DFT results

compound	case	method	remark	conduction electron group velocity as a fraction of the undoped band's at the filling level for one electron per dopant atom, corrected for folding by the dopant superlattice	Bloch character of the unfolded conduction band at the filling level for one electron per dopant atom [%]	In character of the CB (at E$_F$ for 1 e⁻ per dopant) [%]	CB weight on replaced host atom (undoped, at E$_F$ for n = N$_{dopant}$) [%]
hexagonal GaN (P63mc) with In substituting for 2.78% of the Ga atoms (1.2×10²¹ cm⁻³)	periodic array of neutral dopants, at the undoped r2SCAN lattice, no spin-orbit coupling	HSE06 on r2SCAN geometries	not checked against measurements	0.99	98	3.0	1.0